Calculated properties

the second intermediate in the aqueous cleavage of the Si-O bond of Si(NHSiH3)2(OH)-OSiH3 (a cluster model of silicon oxynitride) by H3PO4, 3 further explicit waters, etchant at 1 mol/L, associative path; at this point: adduct / B3LYP-D4/C-PCM / internuclear distance of the scissile Si–O bond to the leaving group 1.638 angstrom
first transition state in the aqueous cleavage of the Si-O bond of Si(CH3)(OH)2-OSiH3 (a cluster model of a low-k organosilicate) by H3PO4, 3 further explicit waters, etchant at 1 mol/L, associative path; at this point: Si-O forms / B3LYP-D4/C-PCM / internuclear distance of the scissile Si–O bond to the leaving group 1.685 angstrom / imaginary-mode frequency ν_i (magnitude) 104 cm-1 / silicon–oxygen separation along the forming bond 2.281 angstrom / attack angle relative to the bond to the leaving group 174 °
third transition state in the aqueous cleavage of the Si-O bond of SiF3-OSi(OH)3 (a cluster model of SiO2) by HF with H3PO4, 3 further explicit waters, etchant at 1 mol/L, its parts already together, associative path; at this point: H transfer / B3LYP-D4/C-PCM / internuclear distance of the scissile Si–O bond to the leaving group 1.837 angstrom / imaginary-mode frequency ν_i (magnitude) 229 cm-1
second transition state in the aqueous cleavage of the Si-O bond of Si(OH)3-OSi(OH)3 (a cluster model of SiO2) by water (helped by F⁻), 3 further explicit waters, etchant at 1 mol/L, associative path; at this point: Si-O breaks and H transfer / B3LYP-D4/C-PCM / internuclear distance of the scissile Si–O bond to the leaving group 1.923 angstrom / imaginary-mode frequency ν_i (magnitude) 186 cm-1
intermediate 2 of the SiF3-OSiH3 + OH⁻ reaction in water (Si–O scission, cluster model of SiO2), 3 further explicit waters, etchant at 1 mol/L, associative path; at this point: adduct / B3LYP-D4/C-PCM / internuclear distance of the scissile Si–O bond to the leaving group 1.722 angstrom
the gas-phase reaction Si(CH3)3(OCH3) + Si(OOH)(OSiH3)3 → Si(CH3)3(OOSi(OSiH3)3) + CH3OH, second reactant: a molecular model of a hydroperoxide; surface modeled: silica / ωB97X-D3(BJ) / length of the reacting Si–O bond in the first reactant 1.66 angstrom / Mayer bond order of the reacting Si-O bond in the first reactant 1.12 / q_Hirshfeld(Si) in the first reactant 0.43 e / reacting H-O bond distance in reactant 2 0.97 angstrom / Mayer bond order of the reacting H-O bond in the second reactant 0.96
first transition state in the aqueous cleavage of the Si-O bond of Si(OSiH3)2(CH3)-OSiH3 (a cluster model of a low-k organosilicate) by F⁻ with NH4⁺, 3 further explicit waters, etchant at 1 mol/L, its parts already together, associative path; at this point: Si-F forms / B3LYP-D4/C-PCM / internuclear distance of the scissile Si–O bond to the leaving group 1.656 angstrom / imaginary-mode frequency ν_i (magnitude) 110 cm-1 / silicon–fluorine separation along the forming bond 2.160 angstrom / attack angle relative to the bond to the leaving group 81 °
second transition state in the aqueous cleavage of the Si-O bond of Si(OH)3-OH by HCl, 3 further explicit waters, etchant at 1 mol/L, its parts already together, associative path; at this point: Si-O breaks / B3LYP-D4/C-PCM / internuclear distance of the scissile Si–O bond to the leaving group 2.231 angstrom / imaginary-mode frequency ν_i (magnitude) 146 cm-1
first transition state in the aqueous cleavage of the Si-O bond of Si(OH)2F-OSiH3 (a cluster model of SiO2) by HO2⁻ (keeping its O-O bond), 3 further explicit waters, etchant at 1 mol/L, associative path; at this point: Si-O forms / B3LYP-D4/C-PCM / internuclear distance of the scissile Si–O bond to the leaving group 1.640 angstrom / imaginary-mode frequency ν_i (magnitude) 151 cm-1 / silicon–oxygen separation along the forming bond 2.327 angstrom / attack angle relative to the bond to the leaving group 83 °
second transition state in the aqueous cleavage of the Si-O bond of Si(OSiH3)2(CH3)-OSiH3 (a cluster model of a low-k organosilicate) by water (helped by H3PO4), 3 further explicit waters, etchant at 1 mol/L, associative path; at this point: Si-O breaks and 2 H transfers / B3LYP-D4/C-PCM / internuclear distance of the scissile Si–O bond to the leaving group 2.266 angstrom / imaginary-mode frequency ν_i (magnitude) 89 cm-1
intermediate in the aqueous cleavage of the Si-O bond of Si(OSiH3)2(NH2)-OSiH3 (a cluster model of silicon oxynitride) by F⁻, 3 further explicit waters, etchant at 1 mol/L, associative path; at this point: adduct / B3LYP-D4/C-PCM / internuclear distance of the scissile Si–O bond to the leaving group 1.753 angstrom / Si-F bond length (entering group) 1.776 angstrom / angle between the newly bound group and the leaving group at the reaction center 179 °
third transition state in the aqueous cleavage of the Si-O bond of SiF3-OSiH3 (a cluster model of SiO2) by water (helped by NH4⁺), 3 further explicit waters, etchant at 1 mol/L, associative path; at this point: H transfer / B3LYP-D4/C-PCM / internuclear distance of the scissile Si–O bond to the leaving group 1.823 angstrom / imaginary-mode frequency ν_i (magnitude) 199 cm-1